First-principles data

With r2SCAN+rVV10, we obtain for an isolated nitrogen atom on freestanding graphene with a one-ring, six-atom nanopore whose 6 rim carbons are replaced by oxygen (remark: not checked against measurements; roughly relaxed, and needn't be a minimum or a saddle) an energy of the atom held in the neck of the largest channel, relative to the free atom of 0.02 eV.
With RPBE-D3(0) on r2SCAN+rVV10 geometries, we obtain for one Br atom on free-standing graphene with a 21.8° tilt boundary of pentagons and heptagons (remark: r2SCAN+rVV10 missed the one such barrier measured; bonds of the sheet break open; partly strain, at r2SCAN+rVV10's lattice constant) an ETS for permeation (relative to the free atom) of 9.03 eV, an energy at the penetration saddle point, ½ Br2 reference of 10.15 eV and a transition-state energy for passing through, relative to an adatom on the pristine sheet of 9.83 eV.
With rev-vdW-DF2 on r2SCAN+rVV10 geometries, we obtain for one Ti atom on free-standing pristine monolayer 1H-WSe2, at 2% biaxial tension (remark: the same calculation in r2SCAN+rVV10 missed its lab check) an energy at the penetration transition state, referenced to the free atom of -1.62 eV.
Calculations on one B atom on free-standing monolayer h-BN with a six-atom pore (one ring) whose 6 edge atoms are each terminated by one H with RPBE-D3(0) on r2SCAN+rVV10 geometries (remark: r2SCAN+rVV10 missed the one such barrier measured; bonds of the sheet break open; changing places with one of the sheet's atoms may be far easier; partly strain, at r2SCAN+rVV10's lattice constant) yield an ETS for permeation (relative to the free atom) of -0.14 eV and a transition-state energy for passing through, relative to an adatom on the pristine sheet of 0.42 eV.
Calculations on a single F atom with free-standing divacancy-containing graphene with r2SCAN+rVV10 (remark: not checked against measurements; roughly relaxed, and needn't be a minimum or a saddle) yield an energy of the atom held in the neck of the largest channel, relative to the free atom of -0.43 eV.
Calculations on single Ca atom on suspended 1H-MoS2 monolayer with three S-column vacancies surrounding a single ring with HSE06+rVV10 on r2SCAN+rVV10 geometries (remark: the same calculation in r2SCAN+rVV10 missed its lab check) yield an energy at the penetration transition state, referenced to the free atom of -1.57 eV and an energy relative to an adatom on the pristine sheet at the transition state for passing through of -0.03 eV.
Calculations on one Sc atom on free-standing graphene with a six-atom hole (one ring) whose 6 rim atoms each carry one F with RPBE on r2SCAN+rVV10 geometries (remark: the same calculation in r2SCAN+rVV10 missed its lab check) yield an energy at the penetration transition state, referenced to the free atom of -1.34 eV and an energy relative to an adatom on the pristine sheet at the transition state for passing through of -0.48 eV.
With rev-vdW-DF2 on r2SCAN+rVV10 geometries, we obtain for an isolated Si atom on unsupported monolayer WS2 (1H phase) with one upper-surface S vacancy (remark: r2SCAN+rVV10 missed the one such barrier measured; bonds of the sheet break open; partly strain, at r2SCAN+rVV10's lattice constant) an ETS for permeation (relative to the free atom) of 0.67 eV and a transition-state energy for passing through, relative to an adatom on the pristine sheet of 2.03 eV.